First-principles data

Calculations on Au₂MgCa (P4/mmm) with HSE yield a density of states within about 0.4 eV of the Fermi energy of 0.342 states/eV per atom.
Calculations on a neutral Al vacancy defect in AlRuZr (P31m) (periodic cell with 27 atoms) with BEEF-vdW yield a density of states within about 0.4 eV of the Fermi energy of 0.690 states/eV per atom.
With v2-sregTM, we obtain for Mo₂WNbSe₈ (Cm) a density of states within about 0.4 eV of the Fermi energy of 0.327 states/eV per atom.
Calculations on a neutral Al vacancy defect (9-fold site) in Al₅Rh (I4/mcm) (periodic cell with 48 atoms) with HSE yield a density of states within about 0.4 eV of the Fermi energy of 0.262 states/eV per atom.
Calculations on Ag₂RuSc₃ (P4/mmm) with GGA-PBEsol yield a density of states within about 0.4 eV of the Fermi energy of 0.715 states/eV per atom.
Calculations on Pb substituting for Sb (9-fold site) in CaCo6Sb4 (P-6m2) (1 in 12) with r²SCAN-L yield a density of states within about 0.4 eV of the Fermi energy of 0.706 states/eV per atom and a spin polarization ratio near the Fermi energy of -12.60 %.
With GGA-PBEsol, we obtain for Ag substituting for Pd in PdNiCuSn (Pmmm) (12.5% Ag) a density of states within about 0.4 eV of the Fermi energy of 0.454 states/eV per atom.
With HSEsol, we obtain for MnTaB₄ (P6/mmm) a density of states within about 0.4 eV of the Fermi energy of 0.217 states/eV per atom and a maximum site-projected spin moment of 3.457 μ_B.
With GGA-PBEsol, we obtain for Si substituting for P (site 5 of 5) in Al6P5Sb (P3m1) (1 in 15) a density of states within about 0.4 eV of the Fermi energy of 0.078 states/eV per atom.
Calculations on Ga₆NiFe₁₇ (C2) with optB88-vdW yield a density of states within about 0.4 eV of the Fermi energy of 0.751 states/eV per atom, a spin polarization ratio near the Fermi energy of -29.20 % and a maximum site-projected spin moment of 2.295 μ_B.
Calculations on a neutral native Ga interstitial in GaPt₂SrGe (P4/nmm) (periodic cell with 30 atoms) with r²SCAN yield a density of states within about 0.4 eV of the Fermi energy of 0.428 states/eV per atom.
Calculations on Ni incorporated on the Co sublattice in PtCo₂Y₅ (Fmmm) (substitution level 1/8) with optB88-vdW yield a density of states within about 0.4 eV of the Fermi energy of 0.955 states/eV per atom.
With GGA-PBEsol, we obtain for GaZnZr₄ (P4/mcc) a density of states within about 0.4 eV of the Fermi energy of 1.094 states/eV per atom.
Calculations on Pb incorporated on the Pd sublattice (next to 10 Pd and 4 Te) in Pd₁₃Te₃ (Fd3̄m) (substitution level 1/26) with GGA-PBEsol yield a density of states within about 0.4 eV of the Fermi energy of 0.613 states/eV per atom.
Calculations on SnCuAu₂ (R3m) with r²SCAN+SOC yield a density of states within about 0.4 eV of the Fermi energy of 0.322 states/eV per atom.
Calculations on S incorporated on the N sublattice (next to 4 Hf, 1 Mo and 1 Ti) in MoTiHf₂N₂ (Amm2) (substitution level 1/8) with r²SCAN+SOC yield a density of states within about 0.4 eV of the Fermi energy of 0.545 states/eV per atom.